First-principles data

At the r2SCAN+rVV10 level, lanthanum indium antimonide (LaIn2Sb) (space group P4/mmm) shows a mean Bader basin volume (La) of 23.1 Å³, a mean Bader basin volume (In) of 26.4 Å³ and a mean Bader basin volume (Sb) of 32.8 Å³. According to r2SCAN+rVV10, Sr2AuAs2 (space group C2/m) has a mean Bader basin volume (Sr) of 19.6 Å³, a mean Bader basin volume (Au) of 27.9 Å³ and a mean Bader basin volume (As) of 32.0 Å³. At the r2SCAN+rVV10 level, Pb5SeS4 (space group I4/mmm) shows a mean Bader basin volume (Pb) of 24.6 Å³, a mean Bader basin volume (Se) of 30.6 Å³ and a mean Bader basin volume (S) of 28.5 Å³. According to r2SCAN meta-GGA, ZrPdAuAl intermetallic (space group P6_3mc) has a mean Bader basin volume (Zr) of 14.1 Å³, a mean Bader basin volume (Pd) of 22.4 Å³, a mean Bader basin volume (Au) of 25.7 Å³ and a mean Bader basin volume (Al) of 8.6 Å³. According to r2SCAN meta-GGA, La2NiZn intermetallic (space group P2_1/m) has a mean Bader basin volume (La) of 26.9 Å³, a mean Bader basin volume (Ni) of 23.4 Å³ and a mean Bader basin volume (Zn) of 24.4 Å³. According to r2SCAN meta-GGA, sodium calcium rhenium oxide (Na3Ca3ReO8) (space group R-3m) has a mean Bader basin volume (Na) of 8.4 Å³, a mean Bader basin volume (Ca) of 12.2 Å³, a mean Bader basin volume (Re) of 8.6 Å³ and a mean Bader basin volume (O) of 16.8 Å³. According to r2SCAN+rVV10, ordered Mg0.2Cd0.8Te (space group I-4m2) has a mean Bader basin volume (Mg) of 7.7 Å³, a mean Bader basin volume (Cd) of 24.6 Å³ and a mean Bader basin volume (Te) of 47.6 Å³. At the r2SCAN meta-GGA level, NpNiAsN (space group P4/nmm) shows a mean Bader basin volume (Np) of 17.8 Å³, a mean Bader basin volume (Ni) of 12.6 Å³, a mean Bader basin volume (As) of 20.2 Å³ and a mean Bader basin volume (N) of 11.5 Å³. According to r2SCAN+U, copper scandium fluoride (CuScF5) (space group C2/c) has a mean Bader basin volume (Cu) of 9.6 Å³, a mean Bader basin volume (Sc) of 8.1 Å³ and a mean Bader basin volume (F) of 14.4 Å³. According to r2SCAN+rVV10, Na2PaPo3 (space group C2/m) has a mean Bader basin volume (Na) of 10.5 Å³, a mean Bader basin volume (Pa) of 24.7 Å³ and a mean Bader basin volume (Po) of 53.8 Å³. At the r2SCAN+rVV10 level, IrHCl6 (space group C2/m) shows a mean Bader basin volume (Ir) of 13.5 Å³, a mean Bader basin volume (H) of 2.4 Å³ and a mean Bader basin volume (Cl) of 26.1 Å³. At the r2SCAN+rVV10 level, ordered Mg0.25Cd0.75Se (space group P-43m) shows a mean Bader basin volume (Mg) of 6.9 Å³, a mean Bader basin volume (Cd) of 22.1 Å³ and a mean Bader basin volume (Se) of 37.3 Å³.